With PBEsol, we obtain for the point defect Sb_Sn in SnGe₄Si (#156) (1 out of 4) a density of electronic states g(E) within roughly 0.4 eV on either side of the Fermi level of 0.157 states/eV per atom.

Calculations on the point defect Cd_Ni in nickel (1 out of 27) with PBEsol yield a density of electronic states g(E) within roughly 0.4 eV on either side of the Fermi level of 1.478 states/eV per atom, a spin polarisation near the Fermi level of -68.56 %, a M_tot per cell of 16.1 μ_B and a maximum local spin moment of 0.707 μ_B.

With BLYP, we obtain for CuInF₄ (#65) (remark: doubtful) a density of electronic states g(E) within roughly 0.4 eV on either side of the Fermi level of 0.292 states/eV per atom and a spin polarisation near the Fermi level of -42.89 %.

With PBEsol, we obtain for the point defect W_Nb (site 1 of 3) in TaNbP₂ (#8) (1 out of 9) a density of electronic states g(E) within roughly 0.4 eV on either side of the Fermi level of 0.220 states/eV per atom.

With LDA, we obtain for WHfO₄ (#113) a density of electronic states g(E) within roughly 0.4 eV on either side of the Fermi level of 0.379 states/eV per atom.

Calculations on Se substituting for P in Cs2TiPCl (P-6m2) (1 in 7) with PBEsol yield a density of electronic states g(E) within roughly 0.4 eV on either side of the Fermi level of 0.577 states/eV per atom, a spin polarisation near the Fermi level of 67.53 %, a M_tot per cell of 14.21 μ_B and a maximum local spin moment of 1.206 μ_B.

With PBEsol, we obtain for Ag substituting for Cu in Ni3Cu3Sn2 (P-6m2) (16.7% Ag) a density of electronic states g(E) within roughly 0.4 eV on either side of the Fermi level of 0.536 states/eV per atom.

Calculations on Pt substituting for Au in AuIn2 (Fm-3m) (1 in 8) with PBE (remark: doubtful) yield a density of electronic states g(E) within roughly 0.4 eV on either side of the Fermi level of 0.343 states/eV per atom.

Calculations on the neutral point defect V_Hf in HfZr₂TiSi₄ (#6) (cell size N_atoms = 32) with r2SCAN+SOC yield a density of electronic states g(E) within roughly 0.4 eV on either side of the Fermi level of 0.393 states/eV per atom.

Calculations on the point defect Fe_Ni in CoNiSi₄ (#123) (1 out of 4) with WC yield a density of electronic states g(E) within roughly 0.4 eV on either side of the Fermi level of 0.285 states/eV per atom.

Calculations on Hf₂SiGe (#47) with PBE yield a density of electronic states g(E) within roughly 0.4 eV on either side of the Fermi level of 0.469 states/eV per atom.

Calculations on Ti2NbSnS8 (P-1) with r2SCAN+rVV10 (remark: doubtful) yield a density of electronic states g(E) within roughly 0.4 eV on either side of the Fermi level of 0.302 states/eV per atom.

With r2SCAN, we obtain for the point defect Pb_Zr in ZrSe (#194) (1 out of 18) a density of electronic states g(E) within roughly 0.4 eV on either side of the Fermi level of 0.442 states/eV per atom.

Calculations on the point defect Ga_Si (10-fold site) in Zr₂TiNiSi₄ (#6) (25% Ga substitution) with r2SCAN+rVV10 yield a density of electronic states g(E) within roughly 0.4 eV on either side of the Fermi level of 0.494 states/eV per atom.

Calculations on B2 nickel monoaluminide (#221) with optB88-vdW yield a density of electronic states g(E) within roughly 0.4 eV on either side of the Fermi level of 0.435 states/eV per atom.

Calculations on HfZr₃N₄ (#65) with WC yield a density of electronic states g(E) within roughly 0.4 eV on either side of the Fermi level of 0.329 states/eV per atom.

With rev-vdW-DF2, we obtain for Sn₃CGe₂ (#156) a density of electronic states g(E) within roughly 0.4 eV on either side of the Fermi level of 0.159 states/eV per atom.

Calculations on Ta₄MoWC₂N₄ (#8) with r2SCAN yield a density of electronic states g(E) within roughly 0.4 eV on either side of the Fermi level of 0.165 states/eV per atom and an E_mix (ref. Ta₂WCN₂ and Ta₂MoCN₂, both Pm) of -1.115 meV per atom.

Calculations on NbSiC₂ (#186) with optB88-vdW yield a density of electronic states g(E) within roughly 0.4 eV on either side of the Fermi level of 0.410 states/eV per atom.

With LAK, we obtain for the point defect Cd_Al in IrCuAl₄ (#97) (1 out of 16) a density of electronic states g(E) within roughly 0.4 eV on either side of the Fermi level of 0.365 states/eV per atom.

With revPBE, we obtain for TiVO₄ (#1) a density of electronic states g(E) within roughly 0.4 eV on either side of the Fermi level of 0.349 states/eV per atom, a spin polarisation near the Fermi level of 93.76 % and a maximum local spin moment of 0.945 μ_B.

With PBE, we obtain for Hf₆In₅ (#194) a density of electronic states g(E) within roughly 0.4 eV on either side of the Fermi level of 0.912 states/eV per atom.

With PBE, we obtain for CoNiAl₂ (#123) a density of electronic states g(E) within roughly 0.4 eV on either side of the Fermi level of 0.478 states/eV per atom, a spin polarisation near the Fermi level of 11.83 % and a maximum local spin moment of 0.542 μ_B.

With GFN1-xTB (tight binding), we obtain for the point defect Sb_Pt in TiPtSe₄ (#164) (1 out of 6) (remark: doubtful: it relaxed to a cell whose proportions differ from the given one's by over 8%) a density of electronic states g(E) within roughly 0.4 eV on either side of the Fermi level of 0.886 states/eV per atom.

With LDA, we obtain for SnSi2CGe2 (P1) a density of electronic states g(E) within roughly 0.4 eV on either side of the Fermi level of 0.151 states/eV per atom.

Calculations on CsCl-type ruthenium monosilicide (#221) with PBEsol yield a density of electronic states g(E) within roughly 0.4 eV on either side of the Fermi level of 0.148 states/eV per atom.

With SCAN, we obtain for Sn₃Si₅ (#8) a density of electronic states g(E) within roughly 0.4 eV on either side of the Fermi level of 0.159 states/eV per atom.

With LAK, we obtain for PtPd2Bi3 (R-3c) a density of electronic states g(E) within roughly 0.4 eV on either side of the Fermi level of 0.480 states/eV per atom.

Calculations on the point defect Cr_Mo in TiMoS₄ (#187) (1 out of 4) with LDA (remark: doubtful) yield a density of electronic states g(E) within roughly 0.4 eV on either side of the Fermi level of 0.230 states/eV per atom.

Calculations on CSn₇ (#215) with r2SCAN yield a density of electronic states g(E) within roughly 0.4 eV on either side of the Fermi level of 0.300 states/eV per atom.

Calculations on NiPdGeSi (#6) with LDA (VWN) yield a density of electronic states g(E) within roughly 0.4 eV on either side of the Fermi level of 0.298 states/eV per atom.

Calculations on the neutral point defect V_Si (5-fold site) in BaMg₂Zn₂Si₃ (#115) (cell size N_atoms = 32) with r2SCAN yield a density of electronic states g(E) within roughly 0.4 eV on either side of the Fermi level of 0.180 states/eV per atom.